With PBEsol on r2SCAN+rVV10 geometries, we obtain for a free-standing (-111) film of 6 cation layers cut from monoclinic (P21/c) ZrO2 (bare, doped with 1 Ge for Zr per 44 Å² cell, dopants in the outermost cation layer) (remark: the same calculation in r2SCAN+rVV10 missed its lab check) a segregation energy from the film's middle (negative if favorable) of -0.511 eV per Ge.